DFT results

Q: What does PBEsol ΔSCF on r2SCAN+rVV10 geometries give for a Xe atom (in FXe; bonded to F, and to O of the surface) of reacted XeF2 (split into FXe (on O) and F (on Zn)) on fluorinated wurtzite ZnO(10-10) with 11.9 F per nm² (coverage 0.75 per nm²) (remark: not checked against measurements; the surface is metastable, as it has a lower form; other products may be lower; less sure, as electrons probably drifted into a level that the hole pulls down)?
A: The shift in Xe 3d5/2 core ionisation energy relative to xenon attached to 2 F in XeF<sub>2</sub> gas is -1.71 eV.

Task: estimate the LAK on r2SCAN geometries result for an H atom (of a hydroxyl; nearest O at 0.977 and 1.96 Å; its O has Zn at 2.03 Å (which has 5 O), In at 2.23 Å (5 O)) at two interstitial H from a split H2 (charge 0; as one H on metal and a hydroxyl; the metals nearest to either H are Zn at 1.6 Å, Zn at 1.7 Å, Zn at 2.5 Å, Zn at 2.5 Å and In at 2.7 Å) in amorphous In-Zn oxide (In:Zn = 1:3) (remark: such values missed their lab check, which had only other elements; a learned potential made the glass; includes a lasting rearrangement of the glass).
Answer: C_Q(²H) 0.260 MHz and electric field gradient asymmetry parameter 0.01

Q: What does r²SCAN give for an O atom (bonded to 3 Ga; 3.24 Å from the defect) at interstitial H (charge -1; as a hydroxyl; nearest metals Ga at 2.3 Å, Ga at 2.5 Å, Ga at 2.5 Å, Zn at 3.0 Å and Zn at 3.5 Å) in amorphous Ga-Zn oxide (Ga:Zn = 1:2) (remark: such values missed their lab check; a learned potential made the glass; metals trap two of the electrons, and in HSE06 such forms are almost never as stable as charge +1)?
A: The oxygen-17 quadrupolar coupling C_Q is 6.07 MHz and the electric field gradient asymmetry parameter is 0.47.

Q: What does rev-vdW-DF2//r2SCAN+rVV10 give for the reaction O-Sb(OEt)2* + H2O → O-Sb(OH)(OEt)* + EtOH (co-reactant's ligand exchange; following O-H* + Sb(OEt)3 → O-Sb(OEt)2* + EtOH; the grafted Sb is bonded to one O of the surface) on α-cristobalite SiO<sub>2</sub>(101) with single silanols (one OH per surface Si) at 4.9 per nm² (1.63 nm² cell) (remark: not checked against measurements)?
A: The adsorption energy of the reactant before it reacts (negative values mean binding) is -0.74 eV, the reaction energy from separated reactants to separated products is 0.25 eV, the reaction energy ΔE, separated reactants → separated products, at the most favorable site found is 0.13 eV, the product-complex energy relative to the separated reactants (products adsorbed, not yet desorbed) is 0.11 eV and the ΔE<sub>des</sub> of the gaseous product is 0.14 eV.

Task: estimate the PBEsol result for an isolated Ni adatom on single-layer hexagonal BN (remark: the same calculation in r2SCAN+rVV10 missed its lab check on metal adatoms).
Answer: E<sub>b</sub> of the adatom relative to the free atom (negative = bound) -1.527 eV

Q: What does rev-vdW-DF2 give for an ordered monolayer of the thiol C6H5F9S (R-SH → RS* + ½ H2, R = 1H,1H,2H,2H-perfluorohexyl) on clean Ir(111) (2.24 molecules per nm², 1 per cell) (remark: not checked against measurements)?
A: The Φ<sub>bare</sub> is 5.79 eV.

Task: estimate the HISS result for the point defect N<sub>O</sub> in rutile germanium oxide (net spin 1 μB at charge 0 and 0 μB at charge -1) (remark: this method missed its lab check).
Answer: (0/−1) level relative to the valence band maximum 2.96 eV and (0/−1) level's depth below the conduction band minimum 2.08 eV

Task: estimate the r2SCAN+rVV10 result for a surface Rh atom (bonded to 9 Rh, and to Cl of the adsorbate; level with the adsorbate-free surface's top heavy atom; one of 4 alike) beside the adsorbed product of the step WCl5 → WCl4* + Cl* on clean Rh(111) (coverage 1.01 per nm²) (remark: the product may have lower forms).
Answer: length of the shortest rhodium–rhodium bond 2.62 Å, longest Rh-Rh bond distance 2.72 Å and substrate–adsorbate bond distance d(Rh–Cl) 2.43 Å

Task: estimate the r2SCAN on HSE06 geometries result for Ga on As's site next to Ga on As's site in zinc-blende GaAs in F-43m (charge -1, spin 1/2, about C1 symmetry, nucleus: Ga with 4 Ga at 2.39 to 2.55 Å, part of the defect and with the most spin) (remark: sensitive to the k-mesh).
Answer: Voronoi atomic spin population ρ 0.204 electrons

Q: What does HSE06//r2SCAN+rVV10 give for the reaction O(surface) + 2 HCl(g) → 2 Cl(surface) + H2O(g) on initially bare monoclinic WO3(001), after replacing 1.8 O per nm² by 2 Cl each (1.08 nm² cell) (remark: not checked against measurements)?
A: The mean ΔE<sub>rxn</sub> from zero up to this coverage is -0.12 eV and the avg. reaction energy, initial coverage 0.9 nm⁻², final coverage as stated is -0.35 eV.

Task: estimate the ωB97M-V//ωB97X-D3(BJ) result for the gas-phase protolysis Zn(C2H5)2 + H2O2 → Zn(C2H5)(OOH) + C2H6.
Answer: κ<sub>Eckart</sub> (highest TS, 100 °C) 2.8, κ<sub>Eckart</sub> (highest TS, 200 °C) 1.8, κ<sub>Eckart</sub> (highest TS, 300 °C) 1.5 and κ<sub>Eckart</sub> (highest TS, 400 °C) 1.3

Task: estimate the RPBE ΔSCF on r2SCAN+rVV10 geometries result for a Cl atom (bonded to 3 Pt of the surface) of the adsorbed product of the step BCl3 → BCl2* + Cl* on clean Pt(111) (coverage 0.94 per nm²) (remark: its lab check passed, but had no case like this; the program warned about the relaxation's electronic state; the product may have lower forms).
Answer: Cl 2p3/2 binding energy (referenced to the Fermi level, calibrated to one measured line) 198.55 eV

Task: estimate the HSE06 result for an O vacancy holding one H in amorphous Ga-Sn oxide (Ga:Sn = 1:1) (remark: a learned potential made the glass; not checked against measurements).
Answer: SD over sites of the lowest one-hop barrier from H on a metal to a hydroxyl, charge state +1 0.20 eV

Task: estimate the PBEsol on HSE06 geometries result for the point defect Co<sub>Ti</sub> in antiferrodistortive strontium titanium oxide (charge 0, spin 1/2, about C1 symmetry, nucleus: Sr with 12 O at 2.68 to 2.83 Å, 3.33 Å from the atom with the most spin) (remark: some of the distortion may be the host's own).
Answer: ⁸⁷Sr quadrupolar coupling constant C<sub>Q</sub> -4.19 MHz and Voronoi atomic spin population ρ 0.002 electrons

Q: What does r2SCAN ΔSCF on HSE06 geometries give for a Si atom (bonded to 3 O at 1.68 to 1.71 Å and 1 Hf at 2.86 Å; 1.3 Å from the defect's centre; 0.6 Å into the amorphous SiO2 from the interface) at an O vacancy (charge -1; spin moment 1 μB; 0.6 Å into the amorphous SiO2 from the interface) in a stack of monoclinic HfO<sub>2</sub>(001) slab supported on non-crystalline SiO<sub>2</sub> (remark: atoms' shifts narrowly missed their lab check; one small model of the interface; the mean of any spin-split line; the frozen core made Si's shifts 12% too large in test molecules)?
A: The Si 2p core-level shift relative to the same atom in the defect-free structure is -1.84 eV.

Task: estimate the r²SCAN result for a Ga atom (bonded to 5 O; 3.41 Å from the defect) at interstitial H (charge -1; as H on metal; nearest metals Zn at 1.6 Å, Ga at 1.8 Å, Ga at 2.4 Å, Ga at 2.8 Å and Ga at 2.9 Å) in amorphous In-Ga-Zn oxide (In:Ga:Zn = 1:4:1) (remark: such values missed their lab check; a learned potential made the glass; usually not the lowest form at this charge; includes a lasting rearrangement of the glass; the sign means little, as η is near 1).
Answer: ⁷¹Ga quadrupole coupling C_Q (eQV_zz/h) 10.2 MHz and electric field gradient asymmetry parameter 0.91

Q: What does r2SCAN molecular dynamics give for one impact of a neutral 75 eV Ar atom on Br-passivated 2×1 Si(100) surface with each dimer atom capped by a single Br (incident along the normal, aimed at a point 0.1 Å from the highest atom, which is Br, on a line that passes 0.10 Å from Br 2.1 Å above the top and 0.70 Å from Si at the top, slab at 0 K, depths below the host's highest atom, negative above it) (remark: one trajectory, not a mean)?
A: The kinetic energy of the substrate at t = 0.7 fs is 0.00 eV, the kinetic energy of the substrate at t = 4.1 fs is 0.00 eV, the kinetic energy of the substrate at t = 7.5 fs is 0.00 eV, the kinetic energy of the substrate at t = 11 fs is 0.05 eV, the kinetic energy of the substrate at t = 14.8 fs is 2.92 eV and the kinetic energy of the substrate at t = 16.6 fs is 15.75 eV.

Q: What does r2SCAN with a full core hole give for an O atom (of a hydroxyl; neighbours Ga at 1.92 Å (which has 4 O), Ga at 1.94 Å (5 O); H at 0.990 Å; 0.99 Å from the defect) at interstitial H (charge +1; as a hydroxyl; nearest metals Ga at 2.4 Å, Ga at 2.4 Å, Ga at 2.6 Å, Ga at 2.9 Å and Ga at 2.9 Å) in amorphous Ga-Zn oxide (Ga:Zn = 2:1) (1 eV broadening, energy scale calibrated to ZnO's measured peak) (remark: not checked against measurements; a learned potential made the glass; includes a lasting rearrangement of the glass)?
A: The oxygen K-edge photoabsorption cross section at peak 1 of 2 is 1.01 Mb and the O K-edge absorption cross section at the 2nd of 2 peaks is 1.54 Mb.

Task: estimate the rev-vdW-DF2 result for atomic I on CH<sub>2</sub>CHCH<sub>2</sub>-precovered (1.7 nm⁻²) Ni/Si-terminated NiSi(111) (1.16 nm² cell).
Answer: d<sub>min</sub>(I–Si), adsorbate I to surface Si 2.53 Å

Q: What does HSE06 give for a Si dangling bond (backed by two Si and one O) with added NH2 near the interface of HfO2/SiO2 on Si(001) (0.5 Å into the Si from interface 4, the lower (001) face of Si against SiO2) (remark: one site in one model; shallow levels aren't counted; a lower structure may be missing; its depth differs with its charge)?
A: The stable charge state throughout the Si band gap is 0.00 e.

Task: estimate the RPBE on rescaled r2SCAN geometries result for a free-standing 1.07 nm diameter [110] nanowire of AuAl2 in Fm-3m (21 atoms per repeat, as Al14Au7) (remark: this method missed its lab check on elements' work functions; partly reconstructed from the ideal cut).
Answer: work function 4.12 eV

Task: estimate the PW6B95-D3(BJ)//ωB97X-D3(BJ) result for Cu(Me-amd) + OH → Cu(CH<sub>3</sub>NC(CH<sub>2</sub>)NCH<sub>3</sub>) + H<sub>2</sub>O in the gas phase (Me-amd: N,N'-dimethylacetamidinate) (remark: the same calculation in ωB97M-V missed its lab check on transition metals' reaction enthalpies).
Answer: heat of reaction ΔH at 298 K -88.1 kJ/mol

Task: estimate the PBEsol + Landauer transport result for B at the Σ17 (410)[001] symmetric tilt grain boundary in fcc Cu (interstitial, 1.26 solute atoms per nm²) (remark: the same calculation in r2SCAN missed its lab check on pure metals' clean boundaries; may not be converged).
Answer: impurity-induced excess boundary resistance (resistance × area) 0.031 fΩ m², areal resistance 0.159 fΩ m², mean electron reflection probability 15.3 % and Landauer conductance divided by cross-sectional area 0.9643 ×10¹⁵ S/m²

Task: estimate the RPBE on rescaled rev-vdW-DF2 geometries result for an adsorbed O atom on CoSi<sub>2</sub>(110) with mixed Co–Si termination (1.2 O atoms/nm², most stable site) (remark: the same calculation in rev-vdW-DF2 missed its lab check on pure metals).
Answer: formation energy of adsorbed O from H<sub>2</sub>O(g) with H<sub>2</sub>(g) as by-product (negative means exothermic) -0.96 eV